calcium aluminum oxide (Ca3Al2O6) (space group I4/mmm, No. 139), (101) facet, film 3.6 angstroms in thickness by HSE06 -> calculated Eg 4.57 eV
aluminum vanadium oxide (AlVO4) (space group Pnc2, No. 30), neutral oxygen monovacancy (v_O) (next to 1 Al and 1 V), 24-atom cell, μi = μi(pure element) by PBEsol -> defect formation energy 4.43 eV